crystal  space group  case  functional  remark  ionization potential (IP) [eV]  observed
red copper oxide (110)  #63  13.1 Å slab  hybrid DFT (HSE06)  -  6.19  Cu2O (Pn-3m): ionisation energy 5.15 eV (photoemission threshold)
barium zinc oxide (100)  #62  6.0 Å slab  HISS+SOC  -  4.52  -
Pb2SeTe (110)  #141  8.9 Å slab  DFT (r2SCAN)  -  4.93  -
CuBi3O6 (110)  #10  9.5 Å slab  vdW-DF2  -  5.48  -
Y2NiZnO6 (11-20)  #148  8.1 Å slab  DFT (PBEsol)  -  6.21  -
PbCdOCl2 (010)  #14  18.1 Å slab  r2SCAN+rVV10  -  7.08  -
iron(II) diphosphate (010)  #12  8.0 Å slab  optPBE-vdW  doubtful: the cells may differ in a second way, such as a distortion that only some of them made, so their differences needn't come from the stated change  4.62  -
SrScCuSeTe2  Cmcm  (110) surface, 11.9 Å film  TM  -  4.66  -
BaVAs2O8 (100)  #12  4.1 Å slab  DFT (r2SCAN)  -  6.57  -
SnGe4C (100)  #119  5.7-Å-thick slab passivated with hydrogen  hybrid DFT (HSE06)  -  4.15  -
Mg2SeTe (11-20)  #166  6.0 Å slab  hybrid DFT (HSE06)  -  4.91  -
SrCuInS3 (001)  #11  8.1 Å slab  DFT (PBEsol)  -  4.81  -